Computed values

r2SCAN predicts that Fe at the Ru position in ruthenium monohydride (RuH) in #225 (substituted fraction x = 1/16) has a length of lattice vector a of 3.964 Å, a mean dopant–neighbour distance over the 6 closest atoms of 1.983 Å and a ΔV_atom/V_atom of -0.448 %.
r2SCAN gives LaCu₂Ga₃ in #191 a length of lattice vector a of 5.414 Å and a c of 4.084 Å.
r2SCAN gives Al at the Ga position (site 4 of 6) in Ga₂PSb in #1 (substituted fraction x = 1/12) a length of lattice vector a of 4.095 Å, a unit cell dimension b of 7.111 Å, a c of 10.80 Å, a mean dopant–neighbour distance over the 4 closest atoms of 2.515 Å and a ΔV_atom/V_atom of 0.153 %.
PBEsol gives Mn at the Fe position (4-fold site) in UFe₂P₂ in #129 (x_Mn = 25%) a length of lattice vector a of 3.895 Å, a c of 8.708 Å, a mean dopant–neighbour distance over the 4 closest atoms of 2.264 Å and a ΔV_atom/V_atom of 0.475 %.
r2SCAN gives H substituting for O (site 4 of 5) in alpha-SrSiO3 in C2/c (1 in 18) a length of lattice vector a of 12.33 Å, a unit cell dimension b of 7.172 Å, a c of 11.01 Å, an average distance from the impurity site to its closest neighbour of 1.510 Å and a ΔV_atom/V_atom of 1.479 %.
r2SCAN predicts that Cu at the Ru position (site 2 of 3) in Ru₅Rh₂Al₇ in #10 (substituted fraction x = 1/10) has a length of lattice vector a of 6.652 Å, a unit cell dimension b of 2.986 Å, a c of 9.397 Å, a mean dopant–neighbour distance over the 8 closest atoms of 2.626 Å and a ΔV_atom/V_atom of -0.222 %.
r2SCAN predicts that Au9Ag2Sn in P4/mmm has a length of lattice vector a of 4.155 Å and a c of 12.49 Å.
PBEsol gives Ag substituting for Ni (next to 2 Co, 8 Fe and 2 Ni) in Fe4CoNi3 in I4/mmm (1 in 12) a length of lattice vector a of 5.002 Å, a c of 7.021 Å, a mean dopant–neighbour distance over the 12 closest atoms of 2.558 Å and a ΔV_atom/V_atom of 2.056 %.
r2SCAN predicts that Sc₄HfNi₅ in #123 has a length of lattice vector a of 3.143 Å, a c of 15.89 Å, a volumetric mass density of 6.895 g cm⁻³, a mean nearest-neighbor separation of 2.710 Å and a minimum distance between any two atoms of 2.671 Å.
r2SCAN predicts that Bi at the Sn position (site 1 of 2) in Au₄Hf₂ZrSn₄ in #42 (substituted fraction x = 1/12) has a length of lattice vector a of 9.129 Å, a unit cell dimension b of 9.120 Å, a c of 12.81 Å, a mean dopant–neighbour distance over the 4 closest atoms of 2.878 Å and a ΔV_atom/V_atom of 0.653 %.
r2SCAN predicts that Sc₈P₃S₄O in #166 has a length of lattice vector a of 7.292 Å and a c of 18.06 Å.
rVV10 gives Sn substituting for Sb (next to 6 Te) in Sb4S3SeTe2 in Cm (1 in 12) a length of lattice vector a of 7.192 Å, a unit cell dimension b of 4.111 Å, a c of 19.41 Å, a mean dopant–neighbour distance over the 6 closest atoms of 3.105 Å and a ΔV_atom/V_atom of 0.336 %.
HSE06 predicts that Pb2CdSTe2 in P-3m1 has a length of lattice vector a of 4.381 Å, a c of 10.66 Å, a volumetric mass density of 7.630 g cm⁻³, a mean nearest-neighbor separation of 3.021 Å and a minimum distance between any two atoms of 3.005 Å.
r2SCAN predicts that Se at the O position in Zr₃O in #167 (substituted fraction x = 1/8) has a length of lattice vector a of 5.705 Å, a c of 15.88 Å, a mean dopant–neighbour distance over the 6 closest atoms of 2.537 Å and a ΔV_atom/V_atom of 3.613 %.
r2SCAN predicts that Sr₂Pd₃AgBi₄ in #115 has a length of lattice vector a of 4.813 Å and a c of 11.30 Å.
r2SCAN gives Sn at the vanadium position in CoVO₄ in #12 (substituted fraction x = 1/6) a length of lattice vector a of 11.68 Å, a unit cell dimension b of 3.699 Å, a c of 6.342 Å, a mean dopant–neighbour distance over the 2 closest atoms of 1.944 Å and a ΔV_atom/V_atom of 3.114 %.